DFT results

first intermediate in the aqueous cleavage of the Zr-O bond of ZrF3-OSi(OH)3 (a cluster model of a silicate of Zr) by HF2⁻, 3 further explicit waters, etchant at 1 mol/L, a path on which the metal first binds the new group; at this point: with the bond whole and a new group other than water on the metal / B3LYP-D4/C-PCM / r(Zr–O_leaving): 2.031 Å
Si₂CN₄ (Aea2, No. 41), point defect Feᵢ / DD-RSH-CAM (remark: a lower state may be missing; less sure for a partly filled d or f shell; the carriers may be the host's own; a charge may not be stable; this method missed its lab check) / transition level ε(3-/1-) measured from the VBM: 6.34 eV / transition level ε(3-/1-) measured down from the CBM: 1.12 eV
non-crystalline In–Ga–Zn oxide with [In]:[Ga]:[Zn] = 3:1:1, In atom (neighbours O at 2.00, 2.03, 2.04 and 2.16 Å; nearest metal Ga at 3.07 Å; 2.23 Å from the defect) at an O vacancy (charge +2; the missing O was bonded to 4 In; nearest metals In at 2.2 Å, In at 2.5 Å, In at 2.6 Å, In at 2.7 Å and In at 3.1 Å) / DFT (r2SCAN) (remark: such values missed their lab check, which had only other elements; a learned potential made the glass) / QCC C_Q for In-115: 426 MHz / quadrupolar asymmetry: 0.80
interstitial B at the coincidence interface of C54 TiSi2(001) with N-terminated TiN(111), one solute atom per 1.38 nm², matched at 7:19 surface cells, rotated by 4.2°, TiN strained by -3.1% and -3.6%, with a the shortest axis and c the longest / DFT-PBEsol (remark: not checked against measurements; an idealized interface, with no sites tried inside the TiN) / ground-state-site segregation energy from an interstitial site in bulk TiSi₂ (negative if energetically favourable): -0.75 eV
non-crystalline In–Ga–Zn oxide with [In]:[Ga]:[Zn] = 4:1:1, O atom (bonded to 1 In and 2 Zn; 2.61 Å from the defect) at an O vacancy holding one H (charge -1; as H on metal; the missing O was bonded to 2 In, 1 Ga and 1 Zn; nearest metals In at 1.7 Å, Ga at 1.8 Å, Zn at 2.3 Å, In at 2.5 Å and Zn at 3.8 Å) / HSE06 on r2SCAN geometries (remark: such values missed their lab check; a learned potential made the glass; metals trap two of the electrons, and in HSE06 such forms are almost never as stable as charge +1) / ¹⁷O NMR quadrupolar coupling parameter C_Q: 4.66 MHz
clean Cu(111) surface, C atom (bonded to 2 H and 2 C) of intact adsorbed (3-aminopropyl)triethoxysilane, adsorbed at an areal density of 0.67/nm² / PBEsol ΔSCF on r2SCAN+rVV10 geometries (remark: not checked against measurements) / core-level C 1s binding-energy shift (relative to C bonded to 2 H and 2 C in gaseous APTES, after adding the adsorbate-free surface's work function): -0.47 eV
ZrC (Fm-3m), Au migration by the vacancy mechanism, on C's site, paired with a vacancy of C / DFT (r2SCAN) / m_Au, lowest-energy state: 0 μB / relaxation volume Ω_rel of the lowest-energy state: 18.9 Å3 / shortest Au-Zr distance in the lowest-energy state: 2.60 Å / shortest Au-C distance in the lowest-energy state: 3.33 Å
hexagonal GaN, Sc_{Ga}-Nᵢ complex, total magnetization (μB): 1 for q = 0, 0 for q = -1 / DFT (r2SCAN) (remark: such barriers missed their lab check, and real ones can be far lower) / classical electron trapping barrier from configuration-coordinate potential energy curves, defect charge 0 before capture: 0.08 eV / electron capture barrier from Marcus theory (initial charge state 0): 0.04 eV / ΔE_b for hole capture, q = -1 (classical, from potential energy curves along the configuration coordinate): 0.68 eV / hole capture barrier from Marcus theory (initial charge state -1): 0.27 eV
a 5-atom Fe cluster on Ta(110), unreacted with the surface / r2SCAN+rVV10 (remark: this method missed its lab check) / total energy difference, heaped or upright configuration minus flat-lying configuration: 1.17 eV
second transition state in the aqueous oxidation of the Ge-Si bond of Ge(OH)-Si at a corner of a ten-atom cage cut from silicon and capped with H, as on a (111) face, with Si elsewhere (a cluster model of SiGe) by peracetic acid, 3 further explicit waters, etchant at 1 mol/L, multistep oxidation; at this point: Ge-O forms, Ge-Si breaks and O-O breaks / ωB97M-V/SMD//B3LYP-D4 / Wiberg bond index of the Ge–Si bond to the leaving group: 0.70 / q_IAO(central Ge): 0.21 e / leaving-silicon IAO charge: 0.63 e / WBI(Ge–O, forming): 0.15
H-terminated InN(0001) apart from the reaction site, reaction AlCH3(g) + NH2* → NH(AlH(CH3))* (insertion in a surface bond) at a surface In atom, H adatoms at 0.75 per surface atom, one of them on an adjacent In, 1.30 nm² cell / HSE06-D3(BJ)//r2SCAN+rVV10 (remark: not checked against measurements; the path was followed in a higher electronic state; the surface rearranged as it relaxed) / energy of the transition state above the separated reactants: -2.18 eV / reverse barrier height with respect to an intermediate: 0.94 eV
non-crystalline In–Ga–Zn oxide with [In]:[Ga]:[Zn] = 1:4:1, O atom (bonded to 1 In, 1 Ga and 1 Zn; to 2 In and 1 Ga without the defect; 3.62 Å from the defect) at interstitial H (charge -1; as a hydroxyl; nearest metals Ga at 2.4 Å, Ga at 2.5 Å, Ga at 2.6 Å, Ga at 3.0 Å and In at 3.1 Å) / DFT (r2SCAN) (remark: not checked against measurements; a learned potential made the glass; metals trap two of the electrons, and in HSE06 such forms are almost never as stable as charge +1; without the cell's charged background, about 0.2 eV higher per unit of positive charge; with the core hole its sign may differ) / ΔE_B(O 1s, initial state) with respect to the pristine-film O average: -1.14 eV / initial-state ΔBE(O 1s) vs. the same atom without the defect: -1.34 eV
Si2H6 adsorbed on Si-terminated C54-TiSi2(111) precovered with 10.3 CH3 per nm², 1.36 nm² cell / rev-vdW-DF2 (remark: the surface itself rearranges; the layer rearranges into a lower form than its reference; an adsorbed state may be short-lived; the layer has a lower arrangement that the search missed; may include a further rebuilding of the surface) / length of the longest Si-H bond within the adsorbed species: 1.50 Å / d(Si–Si) in the adsorbate: 2.35 Å
YAG (Y₃Al₅O₁₂) (Ia-3d, No. 230), point defect Re_{Y} / r2SCAN with HSE06 band edges / lowest stable defect charge state: -2 e
P42/nmc-phase Hf₀.₅Zr₀.₅O₂ whose cation sites are 12.5% Gd and whose O sites are 3.12% vacant, the vacancies compensating the dopant, lattice-matched to the polar phase's (001) plane under +2% biaxial strain, own minimum-energy orientation, cation disorder from a single Hf₁₄Zr₁₄Gd₄O₆₂ SQS / HSE06 on r2SCAN+rVV10 geometries (remark: not checked against measurements; the tetragonal cell is distorted, and is tetragonal only on average; 4f levels left out) / energy of the highest filled state with respect to the polar Pca2_1 film's, with the anions as the alignment reference: -0.02 eV / CBM position referenced to the CBM of the polar Pca21 film, using anion alignment: 0.34 eV
Ge(110), with one H on each top Ge atom, etch step (*Ge)(*GeH)2Ge• + CH2F2(g) → (*Ge)(*GeH)2GeF + CH2F(g) (the dangling bond taking F from CH2F2), 1.36 nm² cell / HSE06-D3(BJ)//r2SCAN+rVV10 with a ωB97M-V cluster correction (remark: not checked against measurements) / reactant adsorption energy (negative if bound): -0.15 eV / overall reaction energy (isolated reactants to isolated products): 0.38 eV / relative energy of the adsorbed product state (separated reactants = 0): 0.26 eV / desorption energy of the gas-phase product: 0.12 eV